DFT results

crystal & space group & system & functional & remark & result \\
\hline
ordered Hf$_{0.75}$Ti$_{0.25}$O$_{2}$ & P$\bar{1}$, triclinic & p-type carriers & r2SCAN + SOC & - & thermopower at 600 K for a doping level of 1e+18 cm⁻³ 758 uV/K; thermopower at 600 K for a doping level of 1e+19 cm⁻³ 560 uV/K; thermopower at 600 K for a doping level of 1e+20 cm⁻³ 362 uV/K; thermopower at 600 K for a doping level of 1e+21 cm⁻³ 166 uV/K \\
Sr3Ga3SbSi2O14 & P321 & holes & r2SCAN + SOC & The holes are so heavy that they may hop rather than move in bands, which the calculation assumes & thermopower at 600 K for a doping level of 1e+18 cm⁻³ 839 uV/K; thermopower at 600 K for a doping level of 1e+19 cm⁻³ 641 uV/K; thermopower at 600 K for a doping level of 1e+20 cm⁻³ 442 uV/K; thermopower at 600 K for a doping level of 1e+21 cm⁻³ 244 uV/K \\
LaAg$_{5}$F$_{8}$ (lanthanum silver fluoride) & I$\bar{4}$m2, tetragonal & CB electrons & r2SCAN + SOC & - & thermopower at 600 K for a doping level of 1e+18 cm⁻³ -509 uV/K; thermopower at 600 K for a doping level of 1e+19 cm⁻³ -313 uV/K; thermopower at 600 K for a doping level of 1e+20 cm⁻³ -135 uV/K \\
LT-ZrMo$_{2}$O$_{8}$ & - & CB electrons & HSE06 + SOC & - & thermopower at 600 K for a doping level of 1e+18 cm⁻³ -576 uV/K; thermopower at 600 K for a doping level of 1e+19 cm⁻³ -379 uV/K; thermopower at 600 K for a doping level of 1e+20 cm⁻³ -192 uV/K; thermopower at 600 K for a doping level of 1e+21 cm⁻³ -66 uV/K \\
ordered Mg$_{0.5}$Cd$_{0.5}$Se$_{0.5}$S$_{0.5}$ & P3m1, trigonal & CB electrons & r2SCAN + SOC & - & thermopower at 600 K for a doping level of 1e+18 cm⁻³ -370 uV/K; thermopower at 600 K for a doping level of 1e+19 cm⁻³ -184 uV/K; thermopower at 600 K for a doping level of 1e+20 cm⁻³ -58 uV/K \\
CaAu$_{2}$SnS$_{4}$ (calcium gold tin sulfide) & I222, orthorhombic & p-type carriers & r2SCAN + SOC & - & thermopower at 600 K for a doping level of 1e+18 cm⁻³ 551 uV/K; thermopower at 600 K for a doping level of 1e+19 cm⁻³ 354 uV/K; thermopower at 600 K for a doping level of 1e+20 cm⁻³ 168 uV/K; thermopower at 600 K for a doping level of 1e+21 cm⁻³ 54 uV/K \\
Sr$_{2}$Ca$_{2}$Bi$_{2}$Se (strontium calcium bismuth selenide) & I4/mmm, tetragonal & CB electrons & r2SCAN + SOC & The undoped crystal's own electrons and holes change the coefficient by 10 μV/K or more up to 10¹⁸ per cm³ at 900 K, and the second set's often at heavier doping and lower temperature too. Those values hang on the gap, and on giving electrons and holes the same relaxation time. r2SCAN usually makes a gap too narrow. HSE06 gives these bands a gap of 0.48 eV & thermopower at 600 K for a doping level of 1e+18 cm⁻³ -459 uV/K; thermopower at 600 K for a doping level of 1e+19 cm⁻³ -273 uV/K; thermopower at 600 K for a doping level of 1e+20 cm⁻³ -128 uV/K; thermopower at 600 K for a doping level of 1e+21 cm⁻³ -72 uV/K \\
ordered Cd$_{0.5}$Zn$_{0.5}$O & Pna2$_{1}$, orthorhombic & CB electrons & r2SCAN + SOC & The undoped crystal's own electrons and holes change the coefficient by 10 μV/K or more up to 10¹⁸ per cm³ at 600 K and up to 10¹⁸ at 900 K, and the second set's often at heavier doping and lower temperature too. Those values hang on the gap, and on giving electrons and holes the same relaxation time. r2SCAN usually makes a gap too narrow. HSE06 gives these bands a gap of 1.59 eV & thermopower at 600 K for a doping level of 1e+18 cm⁻³ -303 uV/K; thermopower at 600 K for a doping level of 1e+19 cm⁻³ -147 uV/K; thermopower at 600 K for a doping level of 1e+20 cm⁻³ -53 uV/K \\
Ag$_{2}$HgSnSe$_{2}$S$_{2}$ & Fmm2, orthorhombic & CB electrons & r2SCAN + SOC & The undoped crystal's own electrons and holes change the coefficient by 10 μV/K or more up to 10¹⁸ per cm³ at 300 K, up to 10¹⁹ at 600 K and up to 10¹⁹ at 900 K, and the second set's often at heavier doping and lower temperature too. Those values hang on the gap, and on giving electrons and holes the same relaxation time. r2SCAN usually makes a gap too narrow. HSE06 gives these bands a gap of 0.59 eV & thermopower at 600 K for a doping level of 1e+18 cm⁻³ -69 uV/K; thermopower at 600 K for a doping level of 1e+19 cm⁻³ -92 uV/K \\
AlV3O9 & C2/c & holes & HSE06 + SOC & The holes are so heavy that they may hop rather than move in bands, which the calculation assumes & thermopower at 600 K for a doping level of 1e+18 cm⁻³ 795 uV/K; thermopower at 600 K for a doping level of 1e+19 cm⁻³ 597 uV/K; thermopower at 600 K for a doping level of 1e+20 cm⁻³ 398 uV/K; thermopower at 600 K for a doping level of 1e+21 cm⁻³ 195 uV/K \\
TaVO5 & Pnma & electrons & HSE06 + SOC & - & thermopower at 600 K for a doping level of 1e+18 cm⁻³ -563 uV/K; thermopower at 600 K for a doping level of 1e+19 cm⁻³ -366 uV/K; thermopower at 600 K for a doping level of 1e+20 cm⁻³ -188 uV/K; thermopower at 600 K for a doping level of 1e+21 cm⁻³ -60 uV/K \\
ordered Ba$_{0.25}$Sr$_{0.75}$BiO$_{3}$ & P1, triclinic & p-type carriers & r2SCAN + SOC & The undoped crystal's own electrons and holes change the coefficient by 10 μV/K or more up to 10¹⁸ per cm³ at 600 K and up to 10¹⁹ at 900 K, and the second set's often at heavier doping and lower temperature too. Those values, of which some even have their sign reversed, hang on the gap, and on giving electrons and holes the same relaxation time. r2SCAN usually makes a gap too narrow. HSE06 gives these bands a gap of 0.96 eV & thermopower at 600 K for a doping level of 1e+18 cm⁻³ 348 uV/K; thermopower at 600 K for a doping level of 1e+19 cm⁻³ 503 uV/K; thermopower at 600 K for a doping level of 1e+20 cm⁻³ 313 uV/K; thermopower at 600 K for a doping level of 1e+21 cm⁻³ 127 uV/K \\
Ca$_{2}$BiSbO$_{6}$ & R3, rhombohedral & p-type carriers & r2SCAN + SOC & - & thermopower at 600 K for a doping level of 1e+18 cm⁻³ 771 uV/K; thermopower at 600 K for a doping level of 1e+19 cm⁻³ 573 uV/K; thermopower at 600 K for a doping level of 1e+20 cm⁻³ 374 uV/K; thermopower at 600 K for a doping level of 1e+21 cm⁻³ 175 uV/K \\
Ag$_{2}$In$_{2}$SiS$_{6}$ & Cc, monoclinic & p-type carriers & HSE06 + SOC & - & thermopower at 600 K for a doping level of 1e+18 cm⁻³ 669 uV/K; thermopower at 600 K for a doping level of 1e+19 cm⁻³ 472 uV/K; thermopower at 600 K for a doping level of 1e+20 cm⁻³ 283 uV/K; thermopower at 600 K for a doping level of 1e+21 cm⁻³ 134 uV/K \\
Hg2Cr2O8·H2O & C2/c & electrons & r2SCAN + SOC & - & thermopower at 600 K for a doping level of 1e+18 cm⁻³ -769 uV/K; thermopower at 600 K for a doping level of 1e+19 cm⁻³ -570 uV/K; thermopower at 600 K for a doping level of 1e+20 cm⁻³ -372 uV/K; thermopower at 600 K for a doping level of 1e+21 cm⁻³ -171 uV/K \\
YAuO2 & R-3m & holes & r2SCAN + SOC & - & thermopower at 600 K for a doping level of 1e+18 cm⁻³ 798 uV/K; thermopower at 600 K for a doping level of 1e+19 cm⁻³ 599 uV/K; thermopower at 600 K for a doping level of 1e+20 cm⁻³ 402 uV/K; thermopower at 600 K for a doping level of 1e+21 cm⁻³ 211 uV/K \\
L21 Ru$_{2}$TiSn & - & p-type carriers & r2SCAN + SOC & The undoped crystal's own electrons and holes change the coefficient by 10 μV/K or more up to 10¹⁹ per cm³ at 300 K, up to 10¹⁹ at 600 K and up to 10²⁰ at 900 K, and the second set's often at heavier doping and lower temperature too. Those values hang on the gap, and on giving electrons and holes the same relaxation time. HSE06 gives these bands a gap of 0.66 eV & thermopower at 600 K for a doping level of 1e+18 cm⁻³ 91 uV/K; thermopower at 600 K for a doping level of 1e+19 cm⁻³ 106 uV/K; thermopower at 600 K for a doping level of 1e+20 cm⁻³ 112 uV/K \\
SbB$_{2}$O$_{4}$F & P3$_{2}$, trigonal & p-type carriers & HSE06 + SOC & - & thermopower at 600 K for a doping level of 1e+18 cm⁻³ 749 uV/K; thermopower at 600 K for a doping level of 1e+19 cm⁻³ 551 uV/K; thermopower at 600 K for a doping level of 1e+20 cm⁻³ 354 uV/K; thermopower at 600 K for a doping level of 1e+21 cm⁻³ 165 uV/K \\
FeRuP$_{4}$ (iron ruthenium phosphide) & P2/m, monoclinic & CB electrons & HSE06 + SOC & - & thermopower at 600 K for a doping level of 1e+18 cm⁻³ -625 uV/K; thermopower at 600 K for a doping level of 1e+19 cm⁻³ -427 uV/K; thermopower at 600 K for a doping level of 1e+20 cm⁻³ -236 uV/K; thermopower at 600 K for a doping level of 1e+21 cm⁻³ -88 uV/K \\
TiSnGeO$_{6}$ & P$\bar{3}$1c, trigonal & p-type carriers & r2SCAN + SOC & - & thermopower at 600 K for a doping level of 1e+18 cm⁻³ 804 uV/K; thermopower at 600 K for a doping level of 1e+19 cm⁻³ 606 uV/K; thermopower at 600 K for a doping level of 1e+20 cm⁻³ 409 uV/K; thermopower at 600 K for a doping level of 1e+21 cm⁻³ 221 uV/K \\
CaMg$_{2}$(SO$_{4}$)$_{3}$ & P6$_{3}$/m, hexagonal & CB electrons & r2SCAN + SOC & - & thermopower at 600 K for a doping level of 1e+18 cm⁻³ -535 uV/K; thermopower at 600 K for a doping level of 1e+19 cm⁻³ -338 uV/K; thermopower at 600 K for a doping level of 1e+20 cm⁻³ -156 uV/K; thermopower at 600 K for a doping level of 1e+21 cm⁻³ -38 uV/K \\
CaBi$_{3}$O$_{6}$ (calcium bismuth oxide) & R$\bar{3}$, rhombohedral & CB electrons & HSE06 + SOC & - & thermopower at 600 K for a doping level of 1e+18 cm⁻³ 15 uV/K; thermopower at 600 K for a doping level of 1e+19 cm⁻³ 15 uV/K; thermopower at 600 K for a doping level of 1e+20 cm⁻³ 15 uV/K; thermopower at 600 K for a doping level of 1e+21 cm⁻³ 23 uV/K \\
Hg$_{2}$ZnS$_{3}$ (mercury zinc sulfide) & Cmc2$_{1}$, orthorhombic & p-type carriers & HSE06 + SOC & - & thermopower at 600 K for a doping level of 1e+18 cm⁻³ 636 uV/K; thermopower at 600 K for a doping level of 1e+19 cm⁻³ 439 uV/K; thermopower at 600 K for a doping level of 1e+20 cm⁻³ 249 uV/K; thermopower at 600 K for a doping level of 1e+21 cm⁻³ 102 uV/K \\
IrSF & P3m1, trigonal & p-type carriers & r2SCAN + SOC & The undoped crystal's own electrons and holes change the coefficient by 10 μV/K or more up to 10¹⁸ per cm³ at 900 K, and the second set's often at heavier doping and lower temperature too. Those values hang on the gap, and on giving electrons and holes the same relaxation time. r2SCAN usually makes a gap too narrow. HSE06 gives these bands a gap of 1.90 eV & thermopower at 600 K for a doping level of 1e+18 cm⁻³ 629 uV/K; thermopower at 600 K for a doping level of 1e+19 cm⁻³ 431 uV/K; thermopower at 600 K for a doping level of 1e+20 cm⁻³ 239 uV/K; thermopower at 600 K for a doping level of 1e+21 cm⁻³ 95 uV/K \\
LiBa2B5O10 & P21/m & electrons & HSE06 + SOC & - & thermopower at 600 K for a doping level of 1e+18 cm⁻³ -558 uV/K; thermopower at 600 K for a doping level of 1e+19 cm⁻³ -362 uV/K; thermopower at 600 K for a doping level of 1e+20 cm⁻³ -180 uV/K; thermopower at 600 K for a doping level of 1e+21 cm⁻³ -72 uV/K \\
BaZn$_{2}$O$_{3}$ (barium zinc oxide) & Immm, orthorhombic & CB electrons & r2SCAN + SOC & - & thermopower at 600 K for a doping level of 1e+18 cm⁻³ -441 uV/K; thermopower at 600 K for a doping level of 1e+19 cm⁻³ -248 uV/K; thermopower at 600 K for a doping level of 1e+20 cm⁻³ -91 uV/K \\
defect chalcopyrite HgGa$_{2}$Se$_{4}$ & - & p-type carriers & HSE06 + SOC & - & thermopower at 600 K for a doping level of 1e+18 cm⁻³ 595 uV/K; thermopower at 600 K for a doping level of 1e+19 cm⁻³ 402 uV/K; thermopower at 600 K for a doping level of 1e+20 cm⁻³ 235 uV/K; thermopower at 600 K for a doping level of 1e+21 cm⁻³ 111 uV/K \\
LaAsTe & Pnma, orthorhombic & CB electrons & r2SCAN + SOC & The undoped crystal's own electrons and holes change the coefficient by 10 μV/K or more up to 10¹⁸ per cm³ at 300 K, up to 10¹⁹ at 600 K and up to 10²⁰ at 900 K, and the second set's often at heavier doping and lower temperature too. Those values hang on the gap, and on giving electrons and holes the same relaxation time. r2SCAN usually makes a gap too narrow. HSE06 gives these bands a gap of 0.39 eV & thermopower at 600 K for a doping level of 1e+18 cm⁻³ -43 uV/K; thermopower at 600 K for a doping level of 1e+19 cm⁻³ -178 uV/K; thermopower at 600 K for a doping level of 1e+20 cm⁻³ -140 uV/K; thermopower at 600 K for a doping level of 1e+21 cm⁻³ -62 uV/K \\
Ge$_{3}$Te$_{2}$Se & Pmmn, orthorhombic & CB electrons & HSE06 + SOC & - & thermopower at 600 K for a doping level of 1e+18 cm⁻³ -394 uV/K; thermopower at 600 K for a doping level of 1e+19 cm⁻³ -438 uV/K; thermopower at 600 K for a doping level of 1e+20 cm⁻³ -266 uV/K; thermopower at 600 K for a doping level of 1e+21 cm⁻³ -131 uV/K \\
SrUO4 & R-3m & electrons & r2SCAN + SOC & The electrons are so heavy that they may hop rather than move in bands, which the calculation assumes & thermopower at 600 K for a doping level of 1e+18 cm⁻³ -858 uV/K; thermopower at 600 K for a doping level of 1e+19 cm⁻³ -659 uV/K; thermopower at 600 K for a doping level of 1e+20 cm⁻³ -461 uV/K; thermopower at 600 K for a doping level of 1e+21 cm⁻³ -261 uV/K \\
KCuO2 & Cmcm & electrons & r2SCAN + SOC & The undoped crystal's own electrons and holes change the coefficient by 10 μV/K or more up to 10¹⁸ per cm³ at 900 K, and the second set's often at heavier doping and lower temperature too. Those values hang on the gap, and on giving electrons and holes the same relaxation time. r2SCAN usually makes a gap too narrow. HSE06 gives these bands a gap of 2.97 eV & thermopower at 600 K for a doping level of 1e+18 cm⁻³ -776 uV/K; thermopower at 600 K for a doping level of 1e+19 cm⁻³ -578 uV/K; thermopower at 600 K for a doping level of 1e+20 cm⁻³ -381 uV/K; thermopower at 600 K for a doping level of 1e+21 cm⁻³ -197 uV/K \\
AgIn$_{2}$PSe$_{2}$ & I$\bar{4}$m2, tetragonal & p-type carriers & HSE06 + SOC & - & thermopower at 600 K for a doping level of 1e+18 cm⁻³ 621 uV/K; thermopower at 600 K for a doping level of 1e+19 cm⁻³ 425 uV/K; thermopower at 600 K for a doping level of 1e+20 cm⁻³ 243 uV/K; thermopower at 600 K for a doping level of 1e+21 cm⁻³ 109 uV/K \\